When a nanosheet of HfZrTi₂Se₈ (uniaxial strain of -0.5% in the sheet plane, transverse to the shortest primitive vector) is calculated with GW (G0W0 from r2SCAN), the calculated min. direct gap is 0.926 eV.